First-principles data

According to RPBE, the (001) surface of LuFe2Si2 [I4/mmm] (remark: relaxed again to a c axis 8% shorter than its try's) has an adsorption energy of N by RPBE of 0.15 eV. According to RPBE, a (131)-oriented NdNiGa2 surface [Cmmm] has an adsorption energy of N by RPBE of -0.46 eV. According to RPBE, a (10-11)-oriented LaCu2 surface [P6/mmm] has an adsorption energy of N by RPBE of -0.86 eV. At the RPBE level, the (001) surface of GdTiAs [I4/mmm] shows an adsorption energy of N by RPBE of 0.11 eV. At the RPBE level, a (110)-oriented NiRhIr2 surface [I-4m2] shows an adsorption energy of N by RPBE of -0.12 eV, an adsorption energy of O by RPBE of 0.22 eV and an adsorption energy of N less that of O by RPBE of -0.35 eV. According to RPBE, a (001)-oriented Ca2MgZn2 surface [P4/mbm] has an adsorption energy of N by RPBE of -1.03 eV. At the RPBE level, a (130)-oriented V3SiN surface [Cmcm] shows an adsorption energy of N by RPBE of -0.86 eV. According to RPBE, a (001)-oriented ReRh2Ir surface [P4mm] has an adsorption energy of N by RPBE of -0.31 eV, an adsorption energy of O by RPBE of 0.49 eV and an adsorption energy of N less that of O by RPBE of -0.80 eV. At the RPBE level, a (11-1)-oriented DyNi2B2 surface [C2/c] shows an adsorption energy of N by RPBE of -1.24 eV. According to RPBE, a (11-21)-oriented ThIrSn surface [P-62m] has an adsorption energy of N by RPBE of -0.98 eV. At the RPBE level, the (131) surface of LiHf2Os3Si3 [Amm2] shows an adsorption energy of N by RPBE of -1.22 eV. At the RPBE level, a (001)-oriented GdCo2Ni2B surface [Cmm2] shows an adsorption energy of N by RPBE of -0.51 eV. According to RPBE, a (111)-oriented HoNiC2 surface [Amm2] has an adsorption energy of N by RPBE of -0.77 eV. At the RPBE level, a (001)-oriented La2RhGa surface [Amm2] (remark: relaxed again to a c axis 11% longer than its try's) shows an adsorption energy of N by RPBE of -1.24 eV. At the RPBE level, the (001) surface of LaFe2Si2 [I4/mmm] shows an adsorption energy of N by RPBE of 0.00 eV. At the RPBE level, the (111) surface of Gd2Ir6B [Fm-3m] shows an adsorption energy of N by RPBE of -0.20 eV, an adsorption energy of O by RPBE of -0.08 eV and an adsorption energy of N less that of O by RPBE of -0.12 eV. According to RPBE, the (111) surface of ThNiBC [P4/nmm] has an adsorption energy of N by RPBE of -0.58 eV, an adsorption energy of O by RPBE of -1.02 eV and an adsorption energy of N less that of O by RPBE of 0.44 eV. According to RPBE, a (010)-oriented EuNiSi2 surface [Cmcm] has an adsorption energy of N by RPBE of -0.63 eV, an adsorption energy of O by RPBE of -1.17 eV and an adsorption energy of N less that of O by RPBE of 0.54 eV. At the RPBE level, a (111)-oriented YOs2B2 surface [Fddd] shows an adsorption energy of N by RPBE of -1.03 eV.